Calculated properties

| compound | space group | case | functional | remark | activation energy of diffusion with equilibrium vacancies, Hf-rich [eV] | activation energy of diffusion with equilibrium vacancies, N-rich [eV] |
|---|---|---|---|---|---|---|
| hafnium nitride HfN | No. 225 | vacancy-assisted Ag migration, at a N lattice site with a paired N vacancy, rich limits bounded by the pure elements or by spontaneously forming vacancies, no competing compounds included | r2SCAN meta-GGA | this method missed its lab check; diffusion in real samples may be far faster | 3.09 | 3.97 |